Computed values

With PET-MAD-S 1.6 (machine-learned potential), we obtain for monoclinic Al1 In4 N6 Sc1 (Cm, #8) an energy of formation of -0.63 eV per atom.
With DFT (PBEsol), we obtain for SrRuO3 (Imma) an energy of formation of -1.89 eV per atom.
With DFT (PBEsol), we obtain for tetragonal Co1 Ir1 Pt1 Ru1 (P4mm, #99) an energy of formation of 0.03 eV per atom.
With r2SCAN meta-GGA, we obtain for trigonal Au1 Ga1 S2 (P-3m1, #164) an energy of formation of -0.15 eV per atom.
Calculations on monoclinic Ag1 Cd2 Ga1 O4 (P2/m, #10) with DFT (PBEsol) yield an energy of formation of -1.01 eV per atom.
With SevenNet-0 (machine-learned potential), we obtain for orthorhombic F4 Mg1 Zn1 (Cmmm, #65) an energy of formation of -2.89 eV per atom.
Calculations on tetragonal C2 Ta1 Ti1 (P4/mmm, #123) with SevenNet-0 (machine-learned potential) yield an energy of formation of -0.84 eV per atom.
Calculations on W5Mo3 (P2) with SevenNet-0 (machine-learned potential) yield an energy of formation of -0.02 eV per atom.